compound & system & functional & remark & net growth per cycle (GPC) of Ir at 100 °C [atoms/nm²] \\
\hline
thermal ALD of Ir on Ir(111) from Ir(EtCp)(CO)2, then chd & doses: 10 Pa for 2 s then 100 Pa for 10 s, with 5 s purges, chd: 1,3-cyclohexadiene & a mean-field microkinetic model on RPBE//rev-vdW-DF2 (worse than guessing on published processes) & this model missed its lab check; the precursor already loosens a ligand as it lands; the model has no sink for the precursor's carbon, so any that stays limits growth; no growth of Ir; that may be false, as this functional puts deposition too far uphill & 0.00 \\